Calculated properties

Compound  Symmetry  Functional  Vacuum level offset ΔE_vac between the two sides of an isolated layer [eV]
Cd1 H2 I1 N1  Pmma, #51  optB86b-vdW  0.00